First-principles data

According to r²SCAN + spin-orbit coupling, monoclinic C18H16N2S2 [P21/c, monoclinic] has a spin splitting ΔEVB of 0.00 meV, a k-linear spin-splitting coefficient of the valence band of 0.00 eV Å, a conduction-electron spin splitting of 0.00 meV and a k-linear conduction-band spin-splitting coefficient of 0.00 eV Å.
At the r²SCAN + spin-orbit coupling level, orthorhombic CsMg2P3O10 [Pbcn, orthorhombic] shows a spin splitting ΔEVB of 0.00 meV, a k-linear spin-splitting coefficient of the valence band of 0.00 eV Å, a conduction-electron spin splitting of 0.00 meV and a k-linear conduction-band spin-splitting coefficient of 0.00 eV Å.